DFT results

aluminum nitride (AlN) [P6_3mc, #186], ordered alloy with Be substituting for 1 of 8 Al atoms, wurtzite structure, neutral Al7BeN8 cell of symmetry P3m1, in tension along [0001], other stresses relaxed | r2SCAN meta-GGA (remark: the cell distorts with no load, and only one orientation of that was followed) | net magnetic moment M per 16-atom cell at tensile strain ε = 0% 1 μB | net magnetic moment M per 16-atom cell at tensile strain ε = 1% 1 μB | net magnetic moment M per 16-atom cell at tensile strain ε = 2.5% 1 μB | net magnetic moment M per 16-atom cell at tensile strain ε = 5% 1 μB | net magnetic moment M per 16-atom cell at tensile strain ε = 7.5% 1 μB | net magnetic moment M per 16-atom cell at tensile strain ε = 10% 1 μB
cobalt (Co) [P6_3/mmc, #194], in shear on (10-10) along [-12-10], other stresses relaxed | DFT (PBEsol) | total magnetization per 2-atom cell under 14% shear strain 3.22 μB | total magnetization per 2-atom cell under 17.5% shear strain 3.26 μB